First-principles data

According to HSE06, Sc5Y3N8 (P4mm) has a calculated band gap E_g of 0.99 eV.
According to PBEsol, Sr4SbAs (P4/mmm, #123) has a calculated band gap E_g of 0.00 eV.
At the DD-RSH-CAM+SOC level, CaLaAsTe (R3m) shows a calculated band gap E_g of 1.12 eV.
At the r2SCANh level, Sr2GeO4 (P2_1/m, #11) (at 6 gigapascals) shows a calculated band gap E_g of 5.62 eV.